1. skutterudite ThPt$_{4}$Ge$_{12}$, Zn incorporated on the Pt sublattice (ZnPt), on 1 of 8 sublattice sites: optB88-vdW (remark: doubtful: it includes the strain energy of another functional's geometry) ΔE$_{sub}$ 1.7 eV